Computed values

1. aqueous [Ru(SO4)(OH)(H2O)4]⁻, octahedral, singlet, ligand bound by 1 sulfuryl O; ligand, in any protonation state: sulfate: ωB97M-V/SMD//B3LYP-D4 with no outer waters orbital energy of the HOMO -7.234 eV, ε_LUMO (orbital may be diffuse) 0.640 eV, solvation free energy (continuum model) -423.8 kJ/mol, dipole moment about the center of mass 20.03 D
2. aqueous [TeF3(OH)], seesaw, singlet: ωB97M-V/SMD//B3LYP-D4 with no outer waters orbital energy of the HOMO -11.782 eV, ε_LUMO (orbital may be diffuse) -0.202 eV, solvation free energy (continuum model) -80.5 kJ/mol, molecular electric dipole moment 5.00 D
3. [Cu(CH2N5)2(OH)(H2O)2]- in aqueous media, square pyramidal, doublet, ligand bound by 2 ring N; ligand, in any protonation state: 5-aminotetrazolate: ωB97M-V/SMD//B3LYP-D4 with no outer waters orbital energy of the HOMO -8.576 eV, ε_LUMO (orbital may be diffuse) 0.013 eV, solvation free energy (continuum model) -279.7 kJ/mol, dipole moment about the center of mass 3.28 D
4. [Ce(C9H6NO)(H2O)6]²⁺(aq), square antiprismatic, doublet, ligand bound by 1 phenolic O and 1 ring N; ligand, in any protonation state: 8-hydroxyquinolinate: ωB97M-V/SMD//B3LYP-D4 with no outer waters orbital energy of the HOMO -7.842 eV, ε_LUMO (orbital may be diffuse) 0.171 eV, solvation free energy (continuum model) -860.3 kJ/mol, dipole moment about the center of mass 15.74 D
5. uncharged aqueous species [Ce(C2H4NO2)2(OH)(H2O)3], dodecahedral, doublet, ligand bound by 2 amine N and 2 carboxyl O; ligand, in any protonation state: glycinate: ωB97M-V/SMD//B3LYP-D4 with no outer waters orbital energy of the HOMO -8.186 eV, ε_LUMO (orbital may be diffuse) 0.426 eV, solvation free energy (continuum model) -292.5 kJ/mol, molecular electric dipole moment 21.26 D